First-principles data

PBE+D3(BJ) gives As2P5I3 [Cm, #8] (at a pressure of 6 GPa) a distance from phosphorus to the furthest atom in its first coordination sphere of 2.456 Å and a volume change of -18.73 %.

PET-MAD-S 1.6+D3(BJ) (machine-learned potential) predicts that HfSnSi2O8 [Immm] has a volume per atom of 10 Å³/atom.

LAK predicts that NaLaZr2O6 [Pmma] (Pmma order with 67% unlike pairs) has a hole effective mass mh* harmonically averaged over directions of 1.883 mₑ.

rev-vdW-DF2 predicts that Zn2SrN2 [P2/m, #10] (+1.6% strain along the [100] axis, no transverse cell relaxation) has a density of states N(E) averaged over approximately EF ± 0.2 eV of 0.211 states/eV per atom, an energy relative to the unstrained structure of 1.538 meV/atom and a uniaxial stress σ (positive in tension) of 1.970 GPa.

DFT (PBE) gives Ta2N2PCl [Pc, #7] (ε_biax = -2% in the (010) plane) a volume per atom of 14 Å³/atom.

DFT (PBE) gives In3P2As [C222_1, #20] an energy relative to the ordered C222 structure of -1.121 meV/atom.

r2SCAN+D3(BJ) predicts that LiC [P6_3/mmc, #194] has a density of states N(E) averaged over approximately EF ± 0.2 eV of 0.413 states/eV per atom and an energy per atom referenced to the Immm structure of 2225 meV/atom.

rigid-ion Morse (force field) gives ZrGeSi2O8 [P3m1, #156] a volume per atom of 21 Å³/atom.

r2SCAN+D3(BJ) predicts that SnHfS2Se2 [P3m1, #156] (uniaxial strain ∥ [11-20]: -2.25%) has a lattice constant a of 3.708 Å, a unit-cell edge length c of 12.31 Å, a crystal density of 5.965 g/cm^3, an average nearest-neighbor distance of 2.588 Å, a minimum distance from Hf to its nearest neighbors of 2.535 Å and a distance from hafnium to the furthest atom in its first coordination sphere of 2.678 Å.

DFT (PBEsol) gives ordered Si0.5Ge0.25Sn0.25 [Pmm2, #25] (ε_biax = -1.6% in the (001) plane) an energy relative to the unstrained structure of 4.848 meV/atom and an average in-plane stress (tensile positive) of -2.023 GPa.

GLLB-SC predicts that a nanosheet of SnSSe (uniaxial ε = +2.4% along the shortest lattice translation) has a hole effective mass mh* harmonically averaged over directions of 0.429 mₑ.

RPBE gives Nb3CrN4 [Imm2] (-1.5% biaxial strain in the (010) plane) a theoretical band-gap energy of 0.0 eV.